compound, symmetry, theory, enthalpy of formation [eV atom⁻¹]
HgInAsSe, "R3m, rhombohedral", r2SCAN+rVV10, -0.32